| Crystal | Symmetry | System | Theory | Result |
|---|---|---|---|---|
| Ge₃C₅ | P4̄3m, No. 215 | - | PBE0 | theoretical VBM–CBM gap 2.72 eV |
| CaBe₃Co | Cmcm, No. 63 | - | PBE | a-axis lattice constant 5.751 Å; lattice parameter b 8.495 Å; lattice parameter c 5.456 Å |
| MnFe₃Pt₂Pd₂ | Pmmm, No. 47 | under uniaxial strain of -1.2% in the [100] direction | PBEsol | total magnetic moment per atom 1.65 μB per atom |
| PdAg₂ZnAl₄ | Amm2, No. 38 | biaxially strained by -0.8% in the (010) plane | PET-MAD-S 1.6 (machine-learned potential) | volume 15.9 Å^3/atom |
| ordered GaP₀.₅As₀.₅ | P3m1, No. 156 | under uniaxial strain of -0.8% in the [0001] direction | LDA | electron band mass 0.17 m₀ |
| ZnSiN₂ | P6̄m2, No. 187 | - | r2SCAN | a-axis lattice constant 3.310 Å; lattice parameter c 4.210 Å; theoretical density 5.050 g/cc; mean nearest-neighbour distance 1.911 Å |
| ZnTiBi2 | P3m1 | +2.4% biaxial strain in the (0001) plane | PBE+SOC | theoretical VBM–CBM gap 0.21 eV |
| Cs₂RbNi₂F₇ | I4/mmm, No. 139 | - | PBE+U | largest local spin magnetic moment μ_spin 1.830 μB |